DFT results

tetragonal Pd9ZrHf2 in P4/mmm, neutral vacant Pd site (site 4 of 4), calculated in a cell of 24 atoms
functional: DFT-r2SCAN
remark: doubtful: the average over energy may be far from the value at the Fermi level itself, and can even change the other way
density of states within about 0.4 eV of the Fermi energy: 0.427 states/eV per atom

monoclinic Ta2TiC2 in C2/c, B-on-C substitution, substituted fraction x = 1/12
functional: DFT-r2SCAN
density of states within about 0.4 eV of the Fermi energy: 0.476 states/eV per atom

hexagonal Ir3Sc5 in P63/mcm, neutral H interstitial defect, calculated in a cell of 32 atoms
functional: DFT-HSE06
density of states within about 0.4 eV of the Fermi energy: 0.582 states/eV per atom

rhombohedral Ga5N4P in R3m, neutral interstitial Ga, calculated in a cell of 30 atoms
functional: r2SCAN+D4+SOC
density of states within about 0.4 eV of the Fermi energy: 0.100 states/eV per atom

tetragonal Pd14MnTi in P4/mmm, neutral H interstitial defect, calculated in a cell of 32 atoms
functional: DFT-r2SCAN
density of states within about 0.4 eV of the Fermi energy: 0.910 states/eV per atom
spin polarisation in the vicinity of the Fermi level: -8.19 %
net spin magnetisation per cell: 10.54 μ_B
largest local spin magnetic moment μ_spin: 4.242 μ_B

hexagonal In2ZnMg6 in P-62m, neutral vacant In site, calculated in a cell of 27 atoms
functional: vdW-DF2
density of states within about 0.4 eV of the Fermi energy: 0.386 states/eV per atom

orthorhombic Zn3Ca2 in Immm, Al-on-Zn substitution (site 1 of 2), with 8.33% aluminum
functional: HISS
density of states within about 0.4 eV of the Fermi energy: 0.393 states/eV per atom

rhombohedral Ta3Mg5N8 in R-3m, neutral vacant N site (next to 3 Mg and 3 Ta), calculated in a cell of 32 atoms
functional: DFT-r2SCAN
density of states within about 0.4 eV of the Fermi energy: 0.182 states/eV per atom

rhombohedral AgMg3Ba2 in R-3m, Cs-on-Ba substitution, substituted fraction x = 1/8
functional: HISS
density of states within about 0.4 eV of the Fermi energy: 0.710 states/eV per atom

Zr3Ti5PN7 in C222, middle pair
functional: DFT-HSE06
density of states within about 0.4 eV of the Fermi energy: 0.374 states/eV per atom

Ba5InAl5 in P-6m2, Sn substituting for Al (4-fold site), 1 in 15
functional: rev-vdW-DF2
density of states within about 0.4 eV of the Fermi energy: 0.628 states/eV per atom

MnAl in Pm-3m, In substituting for Mn, 1 in 16
functional: HISS
density of states within about 0.4 eV of the Fermi energy: 0.312 states/eV per atom
spin polarisation in the vicinity of the Fermi level: -36.04 %
largest local spin magnetic moment μ_spin: 4.211 μ_B